Calculated properties

Randomly distributed substitutional Zn on Al sites in Al2Cu (space group #140) (concentration 37% on the aluminum sublattice, 24.8 per 100 sites overall) was studied in GGA-PBEsol, where its theoretical density equals 5.71 g/cc and its (V − V_perfect)/V_perfect at equal number of lattice sites (uncertainty ≥ 0.5 pp) equals -2.2 %.